First-principles data

HISS predicts that MgScPdNi (F-43m) (remark: without LO-TO splitting) has a highest zone-center phonon of 286 cm⁻¹.
r²SCAN predicts that SnAl₂ZnO₆ (R3, No. 146) (remark: without LO-TO splitting) has a highest zone-center phonon of 707 cm⁻¹.
GGA-PBEsol gives LuGaO3 (Imma) (remark: without LO-TO splitting) a highest zone-center phonon of 698 cm⁻¹.
r²SCAN predicts that GaAl7P8 (P3m1) (remark: without LO-TO splitting) has a highest zone-center phonon of 490 cm⁻¹.
GGA-PBEsol predicts that NiInAs (P4/nmm) (remark: without LO-TO splitting) has a highest zone-center phonon of 209 cm⁻¹.
r²SCAN predicts that In4N3As (Pm) (on the lattice of In4N3P) (remark: without LO-TO splitting) has a highest zone-center phonon of 557 cm⁻¹.
PET-OMAD-S (machine-learned potential) predicts that ordered Si₀.₁₂₅Ge₀.₈₇₅ (P-4m2, No. 115) (ε_[110] = -3%, uniaxial) (remark: without LO-TO splitting) has a highest zone-center phonon of 387 cm⁻¹.
PET-OMAD-S (machine-learned potential) predicts that NbLaBa₂O₆ (I4/m, No. 87) (+1.6% strain along [100], no Poisson relaxation) (remark: without LO-TO splitting) has a highest zone-center phonon of 726 cm⁻¹.